First-principles data

Within r2SCAN, the Ir-O pair (Ir on Cu's site and interstitial O) in Cu in #225 (108 atoms in the defect-free supercell) (remark: not checked against measurements) is found to have a binding energy E_b in the most energetically favorable arrangement identified (positive values indicate attraction) of -0.004 eV.